Calculated properties

| formula | case | functional | remark | q_Bader(attacked As) [e] | atoms-in-molecules (AIM) net charge of the leaving arsenic [e] |
|---|---|---|---|---|---|
| a-As2Se3 | reaction As-As + H2 → As-H + H-As of one molecule with one As-As bond, at one 2.54 Å bond picked for a low product, with the attacked As bonded to 2 Se and 1 As, and the leaving As to 2 Se and 1 As at angles of 84° and 114° to the bond, before the molecule comes | r2SCAN+rVV10 | a learned potential made the glass | 0.32 | 0.35 |